DFT results

amorphous phase of InGaZnO₄ (3 K/ps quench), O atom (bonded to 3 In and 1 Ga; 3.87 Å from the defect) at an O vacancy (charge +2; the missing O was bonded to 2 In, 1 Ga and 1 Zn; nearest metals Zn at 2.0 Å, In at 2.4 Å, Ga at 2.6 Å, In at 2.8 Å and Zn at 3.2 Å) by r²SCAN (remark: not checked against measurements; a learned potential made the glass; without the cell's charged background, about 0.2 eV higher per unit of positive charge; with the core hole its sign may differ) → initial-state chemical shift of the O 1s binding energy from its mean in the defect-free film 0.18 eV, initial-state ΔBE(O 1s) vs. the same atom without the defect 0.13 eV
a-In–Ga–Zn–O with cation ratio In:Ga:Zn = 4:2:3, O atom (bonded to 3 In and 1 Zn; 2.84 Å from the defect) at an O vacancy (charge +2; the missing O was bonded to 2 In and 1 Zn; nearest metals Zn at 2.0 Å, In at 2.4 Å, In at 2.6 Å, In at 3.1 Å and Zn at 3.1 Å) by r²SCAN (remark: not checked against measurements; a learned potential made the glass; without the cell's charged background, about 0.2 eV higher per unit of positive charge; with the core hole its sign may differ) → initial-state chemical shift of the O 1s binding energy from its mean in the defect-free film 0.97 eV, initial-state ΔBE(O 1s) vs. the same atom without the defect 0.45 eV
amorphous Ga-Zn oxide (Ga:Zn = 1:1), O atom (bonded to 1 Ga and 2 Zn; 2.88 Å from the defect) at an O vacancy holding one H (charge +1; as H on metal; the missing O was bonded to 2 Ga and 2 Zn; nearest metals Zn at 1.8 Å, Zn at 2.0 Å, Ga at 2.5 Å, Zn at 3.0 Å and Ga at 3.0 Å) by r²SCAN (remark: not checked against measurements; a learned potential made the glass; without the cell's charged background, about 0.2 eV higher per unit of positive charge; with the core hole its sign may differ) → initial-state chemical shift of the O 1s binding energy from its mean in the defect-free film -0.48 eV, initial-state ΔBE(O 1s) vs. the same atom without the defect -0.01 eV
a-In–Ga–Zn–O with cation ratio In:Ga:Zn = 1:3:6, O atom (neighbours Ga at 1.87 Å (which has 4 O), Zn at 2.07 Å (4 O), Zn at 2.07 Å (4 O), In at 2.24 Å (5 O)), sample 3, generated by quenching, no defect introduced by r²SCAN (remark: not checked against measurements; a learned potential made the glass) → initial-state chemical shift of the O 1s binding energy from its mean in the defect-free film 0.29 eV
non-crystalline In-Ga oxide of metal composition In:Ga = 3:1, O atom (bonded to 1 In and 2 Ga; 3.18 Å from the defect) at an O vacancy (charge 0; the missing O was bonded to 1 In and 2 Ga; nearest metals Ga at 1.6 Å, Ga at 1.9 Å, In at 2.0 Å, Ga at 3.2 Å and In at 3.2 Å) by r²SCAN (remark: not checked against measurements; a learned potential made the glass; with the core hole its sign may differ) → initial-state chemical shift of the O 1s binding energy from its mean in the defect-free film 0.43 eV, initial-state ΔBE(O 1s) vs. the same atom without the defect 0.01 eV
non-crystalline Ga-Zn oxide of metal composition Ga:Zn = 1:5, O atom (bonded to 4 Zn; 3.13 Å from the defect) at an O vacancy (charge 0; the missing O was bonded to 4 Zn; nearest metals Zn at 1.6 Å, Zn at 1.7 Å, Zn at 1.7 Å, Zn at 1.9 Å and Zn at 3.7 Å) by r²SCAN (remark: not checked against measurements; a learned potential made the glass; with the core hole its sign may differ) → initial-state chemical shift of the O 1s binding energy from its mean in the defect-free film -0.04 eV, initial-state ΔBE(O 1s) vs. the same atom without the defect -0.01 eV
a-In–Ga–Zn–O with cation ratio In:Ga:Zn = 3:1:1, O atom (neighbours In at 2.05 Å (which has 5 O), In at 2.25 Å (5 O), In at 2.27 Å (5 O), In at 2.32 Å (6 O)), sample 1, generated by quenching, no defect introduced by r²SCAN (remark: not checked against measurements; a learned potential made the glass) → initial-state chemical shift of the O 1s binding energy from its mean in the defect-free film 0.20 eV
amorphous In-Zn oxide (In:Zn = 2:1), O atom (bonded to 3 In; to 4 In without the defect; 1.77 Å from the defect) at interstitial H (charge +1; as a hydroxyl; nearest metals In at 2.4 Å, In at 2.7 Å, In at 2.8 Å, In at 2.9 Å and In at 3.3 Å) by r²SCAN (remark: not checked against measurements; a learned potential made the glass; without the cell's charged background, about 0.2 eV higher per unit of positive charge; with the core hole its sign may differ) → initial-state chemical shift of the O 1s binding energy from its mean in the defect-free film -0.44 eV, initial-state ΔBE(O 1s) vs. the same atom without the defect -0.34 eV
a-In–Ga–Zn–O with cation ratio In:Ga:Zn = 1:1:4, O atom (bonded to 4 Zn; 3.47 Å from the defect) at an O vacancy (charge 0; the missing O was bonded to 4 Zn; nearest metals Zn at 1.5 Å, Zn at 1.8 Å, Zn at 1.9 Å, Zn at 3.2 Å and Zn at 3.3 Å) by r²SCAN (remark: not checked against measurements; a learned potential made the glass; with the core hole its sign may differ) → initial-state chemical shift of the O 1s binding energy from its mean in the defect-free film 0.04 eV, initial-state ΔBE(O 1s) vs. the same atom without the defect -0.06 eV
amorphous In-Ga-Zn oxide (In:Ga:Zn = 5:1:3), O atom (bonded to 4 Zn; 3.13 Å from the defect) at an O vacancy (charge +2; the missing O was bonded to 2 In and 2 Zn; nearest metals Zn at 2.3 Å, In at 2.6 Å, Zn at 2.8 Å, In at 2.8 Å and Ga at 3.1 Å) by r²SCAN (remark: not checked against measurements; a learned potential made the glass; includes a lasting rearrangement of the glass; without the cell's charged background, about 0.2 eV higher per unit of positive charge; with the core hole its sign may differ) → initial-state chemical shift of the O 1s binding energy from its mean in the defect-free film 0.98 eV, initial-state ΔBE(O 1s) vs. the same atom without the defect 0.42 eV
a-In–Ga–Zn–O with cation ratio In:Ga:Zn = 2:1:2, O atom (bonded to 3 In and 1 Ga; 3.97 Å from the defect) at interstitial H (charge +1; as a hydroxyl; nearest metals Ga at 2.4 Å, In at 2.4 Å, In at 2.7 Å, Zn at 2.8 Å and Zn at 3.0 Å) by r²SCAN (remark: not checked against measurements; a learned potential made the glass; without the cell's charged background, about 0.2 eV higher per unit of positive charge; with the core hole its sign may differ) → initial-state chemical shift of the O 1s binding energy from its mean in the defect-free film 0.23 eV, initial-state ΔBE(O 1s) vs. the same atom without the defect 0.10 eV
a-In–Ga–Zn–O with cation ratio In:Ga:Zn = 5:1:6, O atom (bonded to 2 In and 2 Zn; 3.88 Å from the defect) at an O vacancy (charge 0; the missing O was bonded to 2 In and 2 Zn; nearest metals Zn at 2.1 Å, In at 2.3 Å, Zn at 2.3 Å, In at 2.5 Å and Zn at 2.9 Å) by r²SCAN (remark: not checked against measurements; a learned potential made the glass; it may ionize in a larger cell; with the core hole its sign may differ) → initial-state chemical shift of the O 1s binding energy from its mean in the defect-free film -0.12 eV, initial-state ΔBE(O 1s) vs. the same atom without the defect 0.13 eV
non-crystalline In-Zn oxide of metal composition In:Zn = 1:1, O atom (bonded to 3 In; 2.66 Å from the defect) at an O vacancy (charge 0; the missing O was bonded to 2 In and 2 Zn; nearest metals Zn at 1.6 Å, In at 2.0 Å, Zn at 2.1 Å, In at 2.3 Å and Zn at 3.4 Å) by r²SCAN (remark: not checked against measurements; a learned potential made the glass; it may ionize in a larger cell; with the core hole its sign may differ) → initial-state chemical shift of the O 1s binding energy from its mean in the defect-free film -0.09 eV, initial-state ΔBE(O 1s) vs. the same atom without the defect 0.25 eV
a-In–Ga–Zn–O with cation ratio In:Ga:Zn = 1:2:1, O atom (bonded to 2 Ga and 1 Zn; 2.59 Å from the defect) at an O vacancy (charge +2; the missing O was bonded to 2 Ga and 1 Zn; nearest metals Zn at 2.1 Å, Ga at 2.7 Å, Ga at 2.9 Å, Ga at 3.3 Å and Ga at 3.3 Å) by r²SCAN (remark: not checked against measurements; a learned potential made the glass; includes a lasting rearrangement of the glass; without the cell's charged background, about 0.2 eV higher per unit of positive charge; with the core hole its sign may differ) → initial-state chemical shift of the O 1s binding energy from its mean in the defect-free film 0.01 eV, initial-state ΔBE(O 1s) vs. the same atom without the defect -0.14 eV
amorphous In-Zn oxide (In:Zn = 1:3), O atom (bonded to 4 Zn; 3.62 Å from the defect) at interstitial H (charge +1; as a hydroxyl; nearest metals Zn at 2.5 Å, Zn at 2.5 Å, Zn at 2.6 Å, Zn at 2.6 Å and Zn at 2.6 Å) by r²SCAN (remark: not checked against measurements; a learned potential made the glass; includes a lasting rearrangement of the glass; without the cell's charged background, about 0.2 eV higher per unit of positive charge; with the core hole its sign may differ) → initial-state chemical shift of the O 1s binding energy from its mean in the defect-free film -0.20 eV, initial-state ΔBE(O 1s) vs. the same atom without the defect 0.08 eV
non-crystalline In-Ga oxide of metal composition In:Ga = 1:2, O atom (bonded to 3 Ga; 1.97 Å from the defect) at interstitial H (charge +1; as a hydroxyl; nearest metals Ga at 2.4 Å, Ga at 2.4 Å, Ga at 2.7 Å, Ga at 2.8 Å and Ga at 3.0 Å) by r²SCAN (remark: not checked against measurements; a learned potential made the glass; includes a lasting rearrangement of the glass; without the cell's charged background, about 0.2 eV higher per unit of positive charge; with the core hole its sign may differ) → initial-state chemical shift of the O 1s binding energy from its mean in the defect-free film 0.79 eV, initial-state ΔBE(O 1s) vs. the same atom without the defect 0.16 eV
a-In₂O₃, O atom (bonded to 4 In; 2.58 Å from the defect) at interstitial H (charge -1; as H on metal; nearest metals In at 1.8 Å, In at 2.3 Å, In at 2.5 Å, In at 2.5 Å and In at 3.2 Å) by r²SCAN (remark: not checked against measurements; a learned potential made the glass; usually not the lowest form at this charge; without the cell's charged background, about 0.2 eV higher per unit of positive charge; with the core hole its sign may differ) → initial-state chemical shift of the O 1s binding energy from its mean in the defect-free film 0.09 eV, initial-state ΔBE(O 1s) vs. the same atom without the defect 0.35 eV
a-In–Ga–Zn–O with cation ratio In:Ga:Zn = 10:1:1, O atom (bonded to 3 In; 3.77 Å from the defect) at interstitial H (charge -1; as a hydroxyl; nearest metals In at 2.6 Å, Ga at 2.7 Å, In at 2.7 Å, In at 2.7 Å and In at 2.8 Å) by r²SCAN (remark: not checked against measurements; a learned potential made the glass; it may ionize in a larger cell; metals trap two of the electrons, and in HSE06 such forms are almost never as stable as charge +1; without the cell's charged background, about 0.2 eV higher per unit of positive charge; with the core hole its sign may differ) → initial-state chemical shift of the O 1s binding energy from its mean in the defect-free film -0.56 eV, initial-state ΔBE(O 1s) vs. the same atom without the defect 0.03 eV
a-In–Ga–Zn–O with cation ratio In:Ga:Zn = 2:1:1, O atom (bonded to 1 Ga and 2 Zn; 3.32 Å from the defect) at interstitial H (charge -1; as H on metal; nearest metals In at 1.8 Å, Ga at 2.4 Å, In at 2.6 Å, In at 3.2 Å and Zn at 3.4 Å) by r²SCAN (remark: not checked against measurements; a learned potential made the glass; usually not the lowest form at this charge; includes a lasting rearrangement of the glass; without the cell's charged background, about 0.2 eV higher per unit of positive charge; with the core hole its sign may differ) → initial-state chemical shift of the O 1s binding energy from its mean in the defect-free film -0.57 eV, initial-state ΔBE(O 1s) vs. the same atom without the defect -0.04 eV
non-crystalline Ga-Zn oxide of metal composition Ga:Zn = 1:2, O atom (bonded to 3 Zn; 3.95 Å from the defect) at interstitial H (charge +1; as a hydroxyl; nearest metals Zn at 2.5 Å, Zn at 2.5 Å, Zn at 2.7 Å, Zn at 2.9 Å and Zn at 3.2 Å) by r²SCAN (remark: not checked against measurements; a learned potential made the glass; includes a lasting rearrangement of the glass; without the cell's charged background, about 0.2 eV higher per unit of positive charge; with the core hole its sign may differ) → initial-state chemical shift of the O 1s binding energy from its mean in the defect-free film -0.52 eV, initial-state ΔBE(O 1s) vs. the same atom without the defect 0.12 eV
a-In–Ga–Zn–O with cation ratio In:Ga:Zn = 1:3:2, O atom (bonded to 2 In and 1 Ga; 3.48 Å from the defect) at interstitial H (charge +1; as a hydroxyl; nearest metals Ga at 2.5 Å, Ga at 2.6 Å, In at 2.9 Å, In at 3.3 Å and Zn at 3.5 Å) by r²SCAN (remark: not checked against measurements; a learned potential made the glass; without the cell's charged background, about 0.2 eV higher per unit of positive charge; with the core hole its sign may differ) → initial-state chemical shift of the O 1s binding energy from its mean in the defect-free film 0.01 eV, initial-state ΔBE(O 1s) vs. the same atom without the defect -0.04 eV
a-In–Ga–Zn–O with cation ratio In:Ga:Zn = 4:1:1, O atom (bonded to 1 In, 2 Ga and 1 Zn; 3.55 Å from the defect) at an O vacancy (charge +2; the missing O was bonded to 2 In and 2 Zn; nearest metals In at 2.0 Å, Zn at 2.4 Å, In at 2.7 Å, Zn at 2.8 Å and In at 3.4 Å) by r²SCAN (remark: not checked against measurements; a learned potential made the glass; includes a lasting rearrangement of the glass; without the cell's charged background, about 0.2 eV higher per unit of positive charge; with the core hole its sign may differ) → initial-state chemical shift of the O 1s binding energy from its mean in the defect-free film -0.20 eV, initial-state ΔBE(O 1s) vs. the same atom without the defect -0.08 eV
a-In–Ga–Zn–O with cation ratio In:Ga:Zn = 3:1:2, O atom (neighbours Ga at 1.88 Å (which has 4 O), In at 2.20 Å (5 O), In at 2.25 Å (6 O), In at 2.33 Å (5 O); 2.71 Å from the defect) at an O vacancy holding one H (charge +1; as H on metal; the missing O was bonded to 3 In; nearest metals In at 2.0 Å, In at 2.0 Å, In at 2.2 Å, Ga at 3.5 Å and Zn at 3.7 Å) by r²SCAN (remark: not checked against measurements; a learned potential made the glass; without the cell's charged background, about 0.2 eV higher per unit of positive charge; with the core hole its sign may differ) → initial-state chemical shift of the O 1s binding energy from its mean in the defect-free film 0.80 eV, initial-state ΔBE(O 1s) vs. the same atom without the defect 0.50 eV
a-In–Ga–Zn–O with cation ratio In:Ga:Zn = 1:4:1, O atom (bonded to 2 In and 1 Ga; to 2 In and 2 Ga without the defect; 2.75 Å from the defect) at interstitial H (charge -1; as H on metal; nearest metals Ga at 1.6 Å, Ga at 2.9 Å, Ga at 3.1 Å, In at 3.2 Å and In at 3.2 Å) by r²SCAN (remark: not checked against measurements; a learned potential made the glass; usually not the lowest form at this charge; includes a lasting rearrangement of the glass; without the cell's charged background, about 0.2 eV higher per unit of positive charge; with the core hole its sign may differ) → initial-state chemical shift of the O 1s binding energy from its mean in the defect-free film -0.14 eV, initial-state ΔBE(O 1s) vs. the same atom without the defect -0.49 eV
non-crystalline Ga-Zn oxide of metal composition Ga:Zn = 2:1, O atom (bonded to 2 Ga and 1 Zn; 2.51 Å from the defect) at an O vacancy (charge 0; the missing O was bonded to 3 Ga; nearest metals Ga at 1.6 Å, Ga at 1.7 Å, Ga at 2.4 Å, Ga at 2.8 Å and Zn at 3.1 Å) by r²SCAN (remark: not checked against measurements; a learned potential made the glass; includes a lasting rearrangement of the glass; with the core hole its sign may differ) → initial-state chemical shift of the O 1s binding energy from its mean in the defect-free film 0.07 eV, initial-state ΔBE(O 1s) vs. the same atom without the defect -0.17 eV